DFT-HSE06 gives MgHfTeO$_6$ in #149 a volume of 11.3 Å³ per atom.
DFT-r2SCAN predicts that Ni$_3$Ga$_5$Ge in #156 has a bulk modulus of 124 GPa.
DFT-r2SCAN gives FeGa2Al in P-421m (temperature: 300) a lattice thermal conductivity in its best direction at 300 K by the Boltzmann equation in r2SCAN of 6.54 W/(m K), a mean lattice thermal conductivity with one isotope of each element at 300 K by the Boltzmann equation in r2SCAN of 6.17 W/(m K), a share of the heat-carrying phonons' scattering that is by four-phonon collisions at 300 K by the Boltzmann equation in r2SCAN of 5.5 %, a free path beyond which half of the heat is carried at 300 K by the Boltzmann equation in r2SCAN of 73.3 nm, a lattice thermal conductivity along a at 300 K by the Boltzmann equation in r2SCAN of 6.54 W/(m K) and a lattice thermal conductivity along b at 300 K by the Boltzmann equation in r2SCAN of 6.54 W/(m K).
DFT-r2SCAN gives LiCaCuSiS$_4$ in #14 an electronic permittivity by r2SCAN of 5.10.